formula  space group  method  result
Cd2HgZnS4  Amm2, no. 38  Stillinger-Weber (force field)  shear modulus (Hill average) 32.84 GPa; Young's modulus (Hill average) 84.49 GPa; highest zone-centre vibration of the computed cell 422.4 cm⁻¹; energy of mixing from Cd3ZnS4 and Hg3ZnS4 in the Amm2 structure 0.797 meV/atom; Poisson's ratio (Hill average) 0.286; longitudinal speed of sound in a polycrystal 4.490 km/s
Sn2GeSi21  Cmm2, no. 35  PET-MAD-S 1.6 (machine-learned potential)  shear modulus (Hill average) 39.45 GPa; Young's modulus (Hill average) 100.8 GPa; highest zone-centre vibration of the computed cell 502.3 cm⁻¹; energy of mixing from GeSi7 and SnSi7 in the Cmm2 structure 3.402 meV/atom; Poisson's ratio (Hill average) 0.277; Vickers hardness (empirical estimate) 5.957 GPa
NiPd  P-3m1, no. 164  MACE-MPA-0 (machine-learned potential)  shear modulus (Hill average) 62.73 GPa; Young's modulus (Hill average) 167.9 GPa; elastic constant C11 281.3 GPa; elastic constant C12 131.1 GPa; elastic constant C13 110.8 GPa; elastic constant C33 290.5 GPa
SnGeSi4O12  C2, no. 5  MACE-MPA-0+D3(BJ) (machine-learned potential)  shear modulus (Hill average) 33.28 GPa; Young's modulus (Hill average) 78.30 GPa; highest zone-centre vibration of the computed cell 1069 cm⁻¹; energy of mixing from SnSi2O6 and GeSi2O6 in the C2 structure 4.164 meV/atom; Poisson's ratio (Hill average) 0.176; longitudinal speed of sound in a polycrystal 5.012 km/s